Simulation summary

compound & symmetry & system & functional & quadrupolar coupling constant C$_{Q}$ for nitrogen-14 [MHz] & net unpaired spin inside the atomic Voronoi polyhedron [electrons] \\
\hline
wurtzite AlN & P6$_{3}$mc & Zr$_{\mathrm{Al}}$–V$_{\mathrm{N}}$ pair, charge 0, spin 1, about Cs symmetry, nucleus: N with 4 Al at 1.88 to 1.92 Å, 3.64 Å from the atom with the most spin, mean of 2 alike & r2SCAN on HSE06 geometries & 0.19 & 0.049 \\